An O atom (bonded to 1 Ga and 3 Zn at 1.81 to 2.19 Å) in amorphous InGaZnO4 (defect-free, quenched sample 1) was studied in r²SCAN with semicore states (remark: such values missed their lab check; a learned potential made the glass), where its quadrupole coupling C_Q of ¹⁷O equals -3.39 MHz.